First-principles data

Crystal	Symmetry	Case	Method	E_vac − E_VBM [eV]
La2CdSnO6	P21/c	(001) surface, 12.0 Å film	DFT (PBEsol)	5.30
NaLuO2(001)	#141	slab thickness = 5.0 Å	PW91	4.55
alpha-quartz GeO2	P3221	(0001) surface, 9.5 Å film	DFT (PBEsol)	8.24
MgCd2SeTe2	Cm	(010) surface, 4.5 Å film	LAK	5.94